Computed values

At the r2SCAN+rVV10 level, AlN, layered hexagonal, buckling suppressed by constraint, cation-site dopants Mg (16.7%) and Ge (16.7%) (fully relaxed, single Al32Mg8Ge8N48 SQS) shows an effective coordination number of Al of 4.5, a mean bond length at Al sites of 1.948 angstrom, an effective coordination number of Mg of 4.8, a mean bond length at Mg sites of 2.074 angstrom, an effective coordination number of Ge of 4.4 and a mean bond length at Ge sites of 1.921 angstrom.
According to r2SCAN+rVV10, Sr-Si codoped zincblende AlN with 4.17% and 4.17% of the cations replaced, respectively (fully relaxed, single Al44Sr2Si2N48 SQS) has an effective coordination number of Al of 4.0, a mean bond length at Al sites of 1.896 angstrom, an effective coordination number of Si of 4.0, a mean bond length at Si sites of 1.780 angstrom, an effective coordination number of Sr of 4.0 and a mean bond length at Sr sites of 2.308 angstrom.
According to r2SCAN+rVV10, zinc blende AlN with In on 12.5% of the cation sites and La on 12.5% of the cation sites (stress-free, one quasi-random Al36In6La6N48 cell) has an effective coordination number of Al of 3.9, a mean bond length at Al sites of 1.914 angstrom, an effective coordination number of La of 4.0, a mean bond length at La sites of 2.332 angstrom, an effective coordination number of In of 4.0 and a mean bond length at In sites of 2.141 angstrom.
At the r2SCAN+rVV10 level, cubic rocksalt (B1) AlN with zinc and tin substituting 4.17% and 4.17% of the cations, respectively (fully relaxed, single Al44Zn2Sn2N48 SQS) shows an effective coordination number of Al of 5.9, a mean bond length at Al sites of 2.027 angstrom, an effective coordination number of Sn of 6.0, a mean bond length at Sn sites of 2.110 angstrom, an effective coordination number of Zn of 5.9 and a mean bond length at Zn sites of 2.134 angstrom.
At the r2SCAN+rVV10 level, cubic rocksalt (B1) Al0.67Sc0.33N with zinc and hafnium substituting 4.17% and 4.17% of the cations, respectively (fully relaxed, single Al28Sc16Hf2Zn2N48 SQS) shows an effective coordination number of Al of 5.8, a mean bond length at Al sites of 2.078 angstrom, an effective coordination number of Sc of 5.9, a mean bond length at Sc sites of 2.170 angstrom, an effective coordination number of Zn of 5.7 and a mean bond length at Zn sites of 2.189 angstrom.
At the r2SCAN+rVV10 level, B-Y codoped zincblende AlN with 8.33% and 8.33% of the cations replaced, respectively (fully relaxed, single Al40B4Y4N48 SQS) shows an effective coordination number of Al of 4.0, a mean bond length at Al sites of 1.895 angstrom, an effective coordination number of Y of 4.0, a mean bond length at Y sites of 2.176 angstrom, an effective coordination number of B of 3.7 and a mean bond length at B sites of 1.658 angstrom.
At the r2SCAN+rVV10 level, zinc blende AlN with B on 4.17% of the cation sites and La on 4.17% of the cation sites (stress-free, one quasi-random Al44B2La2N48 cell) shows an effective coordination number of Al of 4.0, a mean bond length at Al sites of 1.895 angstrom, an effective coordination number of La of 4.0, a mean bond length at La sites of 2.285 angstrom, an effective coordination number of B of 3.8 and a mean bond length at B sites of 1.675 angstrom.
According to r2SCAN+rVV10, B-Gd codoped zincblende AlN with 16.7% and 16.7% of the cations replaced, respectively (fully relaxed, single Al32B8Gd8N48 SQS) has an effective coordination number of Al of 3.9, a mean bond length at Al sites of 1.901 angstrom, an effective coordination number of Gd of 4.2, a mean bond length at Gd sites of 2.275 angstrom, an effective coordination number of B of 3.2 and a mean bond length at B sites of 1.539 angstrom.
According to r2SCAN+rVV10, zinc blende AlN with Be on 12.5% of the cation sites and Ge on 12.5% of the cation sites (stress-free, one quasi-random Al36Be6Ge6N48 cell) has an effective coordination number of Al of 4.0, a mean bond length at Al sites of 1.882 angstrom, an effective coordination number of Ge of 4.0, a mean bond length at Ge sites of 1.868 angstrom, an effective coordination number of Be of 3.9 and a mean bond length at Be sites of 1.813 angstrom.
According to r2SCAN+rVV10, Al,V co-doped antipolar orthorhombic Pbca HfO2 with 6.25% Al and 6.25% V on the cation sites (fully relaxed, single Hf28Al2V2O64 SQS) has an effective coordination number of Al of 5.5, a mean bond length at Al sites of 1.964 angstrom, an effective coordination number of Hf of 6.8, a mean bond length at Hf sites of 2.127 angstrom, an effective coordination number of V of 5.3 and a mean bond length at V sites of 1.910 angstrom.
According to r2SCAN+rVV10, rock salt Al0.67Sc0.33N with As on 4.17% of the anion sites (stress-free, one quasi-random Al32Sc16N46As2 cell) has an effective coordination number of Al of 5.2, a mean bond length at Al sites of 2.042 angstrom, an effective coordination number of Sc of 5.7, a mean bond length at Sc sites of 2.190 angstrom, an effective coordination number of N of 5.3 and a mean bond length at N sites of 2.083 angstrom.
At the r2SCAN+rVV10 level, zinc blende Al0.75Sc0.25N with Mg on 4.17% of the cation sites and Si on 4.17% of the cation sites (stress-free, one quasi-random Al32Sc12Si2Mg2N48 cell) shows an effective coordination number of Al of 4.0, a mean bond length at Al sites of 1.907 angstrom, an effective coordination number of Sc of 4.0, a mean bond length at Sc sites of 2.060 angstrom, an effective coordination number of Mg of 4.0 and a mean bond length at Mg sites of 2.042 angstrom.
At the r2SCAN+rVV10 level, ZrO2:Al (12.5 cat%) in the monoclinic P21/c phase with compensating V_O on 3.12% of sites (coherent with the (001) plane of the polar phase at -2% biaxial strain, in its own most stable orientation, one SQS supercell (Zr28Al4O62)) shows an effective coordination number of Al of 5.5, a mean bond length at Al sites of 1.911 angstrom, an effective coordination number of Zr of 6.4, a mean bond length at Zr sites of 2.114 angstrom, an effective coordination number of O of 3.2 and a mean bond length at O sites of 2.081 angstrom.